According to TASK, a near-interface Ga dangling bond (3 × N back bonds) with NH2 added, SiO2 on polar GaN faces (distance from interface 1 0.6 Å, within GaN, (0001) Ga-face in contact with SiO2) (remark: one site in one model; one charge is only metastable; a lower structure may be missing; the passivant also bonds to other atoms; its depth differs with its charge; the same calculation in HSE06 missed its lab check) has a trap energy ET − EV for the +2/0 transition, with respect to the GaN valence band of -0.11 eV and a trap energy ET − EV for the +1/0 transition, with respect to the GaN valence band of -0.42 eV.

At the r2SCAN level, N-vacancy defect near the interface between Si3N4 and GaN(1-100) (GaN side of interface 2, d = 0.5 Å, NN = 3 Ga + 1 Si) (remark: one site in one model; one charge is only metastable; the same calculation in HSE06 missed its lab check) shows a trap energy ET − EV for the -1/-2 transition, with respect to the GaN valence band of 3.51 eV, a trap energy ET − EV for the -1/-3 transition, with respect to the GaN valence band of 3.49 eV and a trap energy ET − EV for the -2/-3 transition, with respect to the GaN valence band of 3.46 eV.